DFT results

## amorphous Ga-Zn oxide (Ga:Zn = 1:1), Ga atom (bonded to 4 O at 1.81 to 1.95 Å) (the lower in coupling of 2 such), defect-free, quenched sample 5
HSE06 on r2SCAN geometries results
remark: such values missed their lab check; a learned potential made the glass
gallium-71 quadrupolar coupling C_Q: -18.6 MHz

## amorphous In-Ga-O with In:Ga = 1:5, Ga atom (bonded to 5 O at 1.84 to 1.92 Å), defect-free quenched configuration #7
r²SCAN results
remark: such values missed their lab check; a learned potential made the glass
gallium-71 quadrupolar coupling C_Q: 16.7 MHz
EFG asymmetry parameter η: 0.20